Calculated properties

## SbTeCl [P3m1], free-standing 2D crystal, 1 monolayer
TASK results
remark: doubtful
electron affinity: 4.60 eV